In₂Ga₂Al₃Sb₇ [P1], neutral vacancy on the In sublattice (site 1 of 2), cell size N_atoms = 28; r2SCAN meta-GGA (remark: doubtful: the moment doesn't fit the electron count, so bands are partly filled on this k-mesh); net spin magnetic moment per cell 0.509 Bohr magnetons; largest atomic spin magnetic moment 0.192 Bohr magnetons